{"formula": "tetragonal Rb2PdAgF6", "sg": "#139", "case": "(100) surface plane, 9.2 Å film", "xc": "DFT-PBEsol", "surface energy σ [J m-2]": 0.35}
{"formula": "monoclinic yttrium orthoniobate", "sg": "#13", "case": "(001) surface plane, 10.5 Å film", "xc": "DFT (LDA)", "remark": "doubtful: it includes the strain energy of another functional's geometry", "surface energy σ [J m-2]": 1.42}
{"formula": "rhombohedral BaMgC2O6", "sg": "#166", "case": "(11-20) surface plane, 10.1 Å film", "xc": "DFT (LDA)", "remark": "doubtful: it includes the strain energy of another functional's geometry", "surface energy σ [J m-2]": 1.00}
{"formula": "monoclinic Co2GeSi", "sg": "#4", "case": "(001) surface plane, 9.1 Å film", "xc": "DFT-PBEsol", "remark": "doubtful: it includes the strain energy of another functional's geometry", "surface energy σ [J m-2]": 2.33}
{"formula": "monoclinic MgSb2", "sg": "#11", "case": "(010) surface plane, 6.0 Å film", "xc": "optB88-vdW", "remark": "doubtful: it includes the strain energy of another functional's geometry", "surface energy σ [J m-2]": 0.55}
{"formula": "rhombohedral lanthanum aluminum oxide", "sg": "#167", "case": "(11-20) surface plane, 8.0 Å film", "xc": "PBE+D3", "remark": "doubtful: it includes the strain energy of another functional's geometry", "surface energy σ [J m-2]": 1.79}
{"formula": "tetragonal NaAlGe", "sg": "#129", "case": "(100) surface plane, 4.2 Å film", "xc": "DFT-PBE", "surface energy σ [J m-2]": 0.55}
{"formula": "NaCl-type tin(II) selenide", "case": "(001) surface plane, 11.9 Å film", "xc": "DFT-PBE", "remark": "doubtful: it includes the strain energy of another functional's geometry", "surface energy σ [J m-2]": 0.10}
{"formula": "NiAl", "sg": "R-3m", "case": "(10-10) surface, 7.0 Å film", "xc": "DFT-PBE", "remark": "doubtful: it includes the strain energy of another functional's geometry", "surface energy σ [J m-2]": 1.62}
{"formula": "monoclinic PtNiGeSi", "sg": "#11", "case": "(010) surface plane, 5.3 Å film", "xc": "DFT (r2SCAN)", "remark": "doubtful: it includes the strain energy of another functional's geometry", "surface energy σ [J m-2]": 1.56}
{"formula": "tetragonal Mg2Ni", "sg": "#140", "case": "(101) surface plane, 7.9 Å film", "xc": "DFT (LDA)", "surface energy σ [J m-2]": 1.22}
{"formula": "PdSe2", "sg": "Pa-3", "case": "(100) surface, 9.3 Å film", "xc": "DFT (LDA)", "surface energy σ [J m-2]": 0.45}
{"formula": "CrSi2-type tantalum digermanide", "case": "(0001) surface plane, 9.0 Å film", "xc": "DFT (r2SCAN)", "remark": "doubtful: it includes the strain energy of another functional's geometry", "surface energy σ [J m-2]": 1.89}
{"formula": "tetragonal Al3P2As", "sg": "#119", "case": "(100) surface plane, 7.9 Å film", "xc": "PET-OMat-S (machine-learned potential)", "surface energy σ [J m-2]": 0.81}
{"formula": "rhombohedral LaLuCO", "sg": "#160", "case": "(11-20) surface plane, 5.3 Å film", "xc": "DFT-PBEsol", "surface energy σ [J m-2]": 1.76}
{"formula": "trigonal Cd2SSe", "sg": "#156", "case": "(11-20) surface plane, 10.5 Å film", "xc": "LAK", "remark": "doubtful: it includes the strain energy of another functional's geometry", "surface energy σ [J m-2]": 0.41}
{"formula": "orthorhombic Fe3NiB2", "sg": "#42", "case": "(110) surface plane, 5.3 Å film", "xc": "DFT (LDA)", "surface energy σ [J m-2]": 3.21}
{"formula": "rutile titania", "sg": "#136", "case": "(100) surface plane, 9.2 Å film", "xc": "WC", "remark": "doubtful: it includes the strain energy of another functional's geometry", "surface energy σ [J m-2]": 0.81, "measured": "TiO2 (rutile, P42/mnm): mean surface energy = 2.2 J/m² (anhydrous surface)"}
{"formula": "rock-salt caesium chloride", "case": "(110) surface plane, 7.3 Å film", "xc": "DFT-PBEsol", "surface energy σ [J m-2]": 0.21}
{"formula": "wurtzite AlN", "sg": "P63mc", "case": "(11-20) surface, 6.2 Å film", "xc": "MEAM (force field)", "surface energy σ [J m-2]": 1.78}
{"formula": "orthorhombic PdNiGe2", "sg": "#25", "case": "(110) surface plane, 4.8 Å film", "xc": "DFT-PBE", "surface energy σ [J m-2]": 0.63}
{"formula": "trigonal MgCdZn2S4", "sg": "#156", "case": "(11-20) surface plane, 9.8 Å film", "xc": "DFT-PBE", "remark": "doubtful: it includes the strain energy of another functional's geometry", "surface energy σ [J m-2]": 0.36}
{"formula": "tetragonal RuAl2", "sg": "#139", "case": "(110) surface plane, 8.8 Å film", "xc": "SCAN", "remark": "doubtful: it includes the strain energy of another functional's geometry", "surface energy σ [J m-2]": 2.06}
{"formula": "monoclinic ScCu3In2O6", "sg": "#12", "case": "(010) surface plane, 14.8 Å film", "xc": "PBE+U", "remark": "doubtful: it includes the strain energy of another functional's geometry", "surface energy σ [J m-2]": 0.98}
{"formula": "double perovskite Cs2AgInF6", "sg": "Fm-3m", "case": "(110) surface, 6.4 Å film", "xc": "PET-OMAD-S (machine-learned potential)", "surface energy σ [J m-2]": 0.29}
{"formula": "monoclinic Sb4Se3Te3", "sg": "#12", "case": "(010) surface plane, 8.3 Å film", "xc": "WC", "remark": "doubtful: it includes the strain energy of another functional's geometry", "surface energy σ [J m-2]": 0.50}
{"formula": "Ba3Cd2As4", "sg": "C2/m", "case": "(010) surface, 9.3 Å film", "xc": "RPBE", "remark": "doubtful: it includes the strain energy of another functional's geometry", "surface energy σ [J m-2]": 0.62}
{"formula": "tetragonal RuRhAl2", "sg": "#123", "case": "(110) surface plane, 10.5 Å film", "xc": "DFT-PBEsol", "surface energy σ [J m-2]": 2.45}
{"formula": "trigonal GeSiCSn", "sg": "#156", "case": "(11-20) surface plane, 5.6 Å film", "xc": "DFT-PBE", "surface energy σ [J m-2]": 0.91}
{"formula": "orthorhombic Ga2AlAs3", "sg": "#44", "case": "(010) surface plane, 18.3 Å film", "xc": "revTPSS", "remark": "doubtful: it includes the strain energy of another functional's geometry", "surface energy σ [J m-2]": 0.59}
{"formula": "tetragonal SnGeO4", "sg": "#119", "case": "(100) surface plane, 3.9 Å film", "xc": "AM05", "remark": "doubtful: it includes the strain energy of another functional's geometry", "surface energy σ [J m-2]": 0.69}
{"formula": "rock-salt tantalum monocarbide", "sg": "#225", "case": "(110) surface plane, 9.4 Å film", "xc": "DFT-PBEsol", "surface energy σ [J m-2]": 3.58, "measured": "TaC (phase not stated): mean surface energy = 1.29 J/m² (1373 K)"}